Crystal  System  Method  Remark  log10 of the uptake selectivity for Mo(110) over SiO2 (ratio of rates) at 150 °C  log10 of the uptake selectivity for Mo(110) over SiO2 (ratio of rates) at 250 °C  log10 of the uptake selectivity for Mo(110) over SiO2 (ratio of rates) at 350 °C
bare Mo(110) versus amorphous SiO2 with 4.1 OH per nm²  initial uptake of Mo(CO)6 after the inhibitor trimethoxy(phenyl)silane (100 Pa; a layer with a one-molecule gap in each cell wherever it stays), precursor at 10 Pa  transition-state theory on optB88-vdW//r2SCAN+rVV10 (no better than guessing on published processes)  r2SCAN+rVV10 missed its lab check on sticking probabilities; first steps on ideal surfaces, not a film's selectivity; one patch of a glass that a learned potential made; the slab has a lower form; this approach missed its lab check on selectivity; uptake on Mo(110) may be too high  7.1  7.8  7.2